Calculated properties

Crystal & System & Method & Remark & Work function shift ΔΦ on coating [eV] \\
\hline
(100) face of bare copper & ordered monolayer of the phosphonic acid C10H6F17O3P (R-PO(OH)2 → RPO3H* + ½ H2, R = 1H,1H,2H,2H-perfluorodecyl), 2.63 molecules per nm², 1 per cell & optB88-vdW on rev-vdW-DF2 geometries & this kind of calculation missed its lab check; such changes were mostly too negative; noisy by about 0.05 eV & 0.31 \\